{"formula": "triclinic Ga2AlAsTe3", "sg": "P1, No. 1", "case": "(203) facet", "xc": "r²SCAN", "surface energy [J/m²]": 0.44}
{"formula": "lautite (CuAsS)", "case": "(100) facet", "xc": "GGA-PBEsol", "surface energy [J/m²]": 0.49}
{"formula": "monoclinic SrTiGeO5", "sg": "P21/c, No. 14", "xc": "HSE", "theoretical least direct gap [eV]": 4.72}
{"formula": "double perovskite Ca2MgTeO6", "case": "(112) facet", "xc": "r²SCAN+rVV10", "surface energy [J/m²]": 1.73}